First-principles data

We ran BEEF-vdW on a neutral gallium-on-nitrogen antisite defect in Sc$_{3}$GaN [Pm$\bar{3}$m] (35-atom cell, chemical potentials of the pure elements) (remark: doubtful: it includes the strain energy of another functional's geometry) and found that its ΔE$_{f}$ is 7.9 eV.
We ran r2SCAN+D3(BJ) on a (1 0 1)-oriented surface of Ti$_{3}$IrRh$_{2}$ [P4/mmm] (film thickness 8.4 Å) and found that its surface energy is 2.8 J/m².
When Hf$_{5}$NbIn$_{2}$ [I4/mmm] is calculated with PET-OMAD-S (machine-learned potential), the bulk modulus is 100 GPa.
When a (0 0 1)-oriented surface of MgFe$_{4}$Sn$_{6}$ [I$\bar{4}$2m] (film thickness 9.5 Å) is calculated with HSE06, the computed bandgap is 0.0 eV.
When Mn$_{2}$CoAl$_{2}$B$_{2}$ [Cmmm] is calculated with HSE12s (remark: doubtful: the run may have ended in a false, metastable or unconverged electronic or spin state), the total magnetic moment per atom is 0.5 μB per atom.
When Cd3Hg3SeTe5 [P3m1] is calculated with PBEsol, the ΔE$_{f}$ is -0.3 eV atom⁻¹.
We ran r2SCAN on Zr2BN [Cmcm] and found that its ΔE$_{f}$ is -1.4 eV atom⁻¹.
When a neutral indium monovacancy (site 3 of 6) in In$_{3}$PAs$_{2}$ [P3m1] (48-atom cell, chemical potentials of the pure elements) is calculated with r2SCAN+rVV10 (remark: doubtful: it includes the strain energy of another functional's geometry), the ΔE$_{f}$ is 3.8 eV.
We ran HSE06 on a (11$\bar{2}$0)-oriented surface of MgPb$_{2}$S$_{2}$Se [P3m1] (film thickness 10.1 Å) and found that its computed min. direct gap is 1.483 eV.
We ran r2SCAN+rVV10 on a neutral tungsten monovacancy in hexagonal tungsten trioxide [P6$_{3}$/mcm] (24-site supercell) and found that its net magnetic moment of the simulation cell (spin only) is 4 Bohr magnetons and its maximum site-projected spin moment is 0.807 Bohr magnetons.
When a (11$\bar{2}$0)-oriented surface of ZnSnSbBi [R3m] (film thickness 9.1 Å) is calculated with LDA (remark: doubtful: it includes the strain energy of another functional's geometry), the surface energy is 0.5 J/m².
We ran r2SCAN on a neutral silicon monovacancy (4-fold site) in Ta$_{2}$RuNiSi$_{2}$ [R3m] (24-site supercell) and found that its average nearest-neighbor outward relaxation at the defect site is 0.008 Å and its maximum host-atom displacement Δr$_{max}$ is 0.139 Å.
We ran r2SCAN on an ultrathin sheet of Au$_{2}$BrI [P4$_{2}$cm] (1-layer) and found that its hole effective mass (harmonic mean over directions) is 0.438 mₑ.
When a substitutional lanthanum impurity at the calcium site in Sr$_{5}$Ca$_{2}$ [C2/m] (1 out of 8) is calculated with r2SCAN+D3(BJ)-ATM (remark: doubtful: it includes the strain energy of another functional's geometry), the substitutional energy is 0.6 eV.
We ran SevenNet-l3i5 (machine-learned potential) on Pt$_{4}$Cu$_{3}$ [I4/mmm] and found that its ΔE$_{f}$ is -0.2 eV atom⁻¹.
When Pt substituting for Pd (next to 2 Cu, 2 In and 8 Pd) in Pd6CuIn [P4/mmm] (1 in 24) is calculated with r2SCAN-L, the density of electronic states g(E) within roughly 0.4 eV on either side of the Fermi level is 0.866 states/eV per atom.